Simulation summary

compound	symmetry	case	functional	remark	result	observed
SiSSe	No. 14	-	HSE06+D3	-	computed direct band gap 3.939 eV	-
KCrOsO6	P312	(11-20) surface, 5.1 Å film	HSE06 hybrid DFT	not the ground state	magnetization M 0.1 μ_B/atom	-
MgMnPt₂	No. 123	-	PBEsol+DMFT	not the ground state	max. long-lived d moment (PM state) 3.917 μB; highest instantaneous on-site magnetic moment of the d electrons 4.012 μB	-
MgYCuP₂	No. 156	-	DFT (PBEsol)	-	mean atomic volume 18 Å^3/atom	-
MgYCu	No. 189	-	OFR2	-	DOS within ~0.4 eV of E_F 0.830 states/eV per atom	-
SnSi₅CGe₅	No. 25	V_Si× (site 1 of 5), calculated in a cell of 48 atoms	r2SCAN meta-GGA	-	DOS within ~0.4 eV of E_F 0.192 states/eV per atom	-
Cs₆AlSb₃	No. 11	(0 1 0)-oriented surface, d_slab = 6.4 Å	HSE06 hybrid DFT	-	surface energy per unit area 0.2 J m-2	-
Ca₃La₄	-	film with its surfaces parallel to the (101) planes, ≈11-Å-thick layer, film plane {771} in the underlying cubic frame, outermost Ca exchanged for Ba	DFT (PBEsol)	-	avg. NN distance r_NN 3.539 Å; vertical height h between the lowest and highest atoms 10.30 Å; nearest-neighbour separation between a substitutional atom and the host film 3.835 Å	-
SrPdGa₂	No. 166	(112̄0)-oriented surface, d_slab = 6.5 Å	r2SCAN meta-GGA	-	workfunction 3.7 eV	-
InGaAsSb	No. 17	(1 1 0)-oriented surface, d_slab = 8.6 Å	HSE12+SOC	-	computed electronic band gap 1.6 eV	-
La₂Ir₄CuP₃	No. 115	Sb_P (5-fold site), 1 of 9 replaced	HSE06 hybrid DFT	-	DOS within ~0.4 eV of E_F 0.254 states/eV per atom	-
GaAlPSb	No. 8	(0 1 0)-oriented surface, d_slab = 6.1 Å	HSE06 hybrid DFT	-	EA 4.3 eV	-
Sc2Cu2Sn	Cmmm	-	DFT-LDA	-	DOS within ~0.2 eV of E_F 0.796 states/eV per atom	-
PbSnS₂	No. 59	(1 0 0)-oriented surface, d_slab = 4.1 Å	r2SCAN meta-GGA	-	computed electronic band gap 1.8 eV	bulk PbSnS2 (Pnma): optical gap 1.05 eV
tetragonal WK2Cl4Br2	I4/m, #87	neutral W-on-Br antisite, relative to the pure elements, supercell of 36 atoms	DFT (PBEsol)	-	formation energy E_f 5.9 eV	-
Ag₆Al	No. 148	(112̄0)-oriented surface, d_slab = 3.8 Å	EAM (force field)	-	surface energy per unit area 1.2 J m-2	-
VFe₅C₂	No. 4	-	r2SCAN meta-GGA	doubtful	mean atomic volume 10 Å^3/atom	-
SrRuCoO₆	No. 149	V_O×, 27-atom supercell, referenced to the pure elements	AM05	doubtful: it includes the strain energy of another functional's geometry	formation energy E_f 2.3 eV	-
Cu₂O (cuprous oxide)	No. 224	(3 1 1)-oriented surface, d_slab = 5.1 Å	r²SCAN+D4	-	computed electronic band gap 0.9 eV	bulk Cu2O (cuprite, Pn-3m): band gap 2.0 eV
NiAl₃ (nickel trialuminide)	No. 62	As_Al (3-fold site), 1 of 24 replaced	HSE06 hybrid DFT	-	DOS within ~0.4 eV of E_F 0.229 states/eV per atom	-
L12 FePt₃	No. 221	Sc_Pt, 16.7% Sc substitution	v2-sregTM	not the ground state	DOS within ~0.4 eV of E_F 0.733 states/eV per atom; spin polarization near the Fermi level -39.20 %; total spin magnetic moment of the cell 6.995 μB; highest spin moment of any atom 2.994 μB	-
LaPtI	P-3m1	sheet, 2 layers	LDA+SOC	-	EA 4.2 eV	-
LaGaSe₂	No. 63	(1 1 0)-oriented surface, d_slab = 8.2 Å	HSE06 hybrid DFT	doubtful	computed direct band gap 0.340 eV	-
AmOCl	P4/nmm	I substituting for Cl, 1 in 8	DFT (PBEsol)	doubtful	DOS within ~0.4 eV of E_F 1.401 states/eV per atom; spin polarization near the Fermi level 100 %	-
pyrite palladium pernitride	No. 205	(0 0 1)-oriented surface, d_slab = 9.7 Å	DFT (PBEsol)	-	workfunction 4.4 eV	-
Na₂Cu₂ZrS₄	No. 12	(0 0 1)-oriented surface, d_slab = 13.0 Å	HSE06 hybrid DFT	-	EA 2.3 eV	-
InGaAl₃Sb₅	No. 8	-	PET-MAD-S 1.6 (machine-learned potential)	-	mean atomic volume 30 Å^3/atom	-
K2Hg2AsSb	P3m1	(11-20) surface, 9.3 Å film	HSE06 hybrid DFT	-	ionization potential 4.3 eV	-
SrIr₂Zn	No. 166	Pt_Ir, 1 of 16 replaced	HSE06 hybrid DFT	doubtful: it includes the strain energy of another functional's geometry	energy of substitution -1.0 eV	-
BaAgSbSe₃	No. 11	(1 1 0)-oriented surface, d_slab = 11.3 Å	r2SCAN meta-GGA	-	EA 3.1 eV	-
CsVS₃	No. 2	(1 0 0)-oriented surface, d_slab = 10.3 Å	HSE06 hybrid DFT	doubtful: this k-mesh is coarse for a metal	EA 4.4 eV	-
ordered InP₀.₃₇₅As₀.₆₂₅	No. 160	V_P× (site 1 of 3), 48-atom supercell, referenced to the pure elements	MACE-MPA-0 (machine-learned potential)	-	formation energy E_f 1.9 eV	-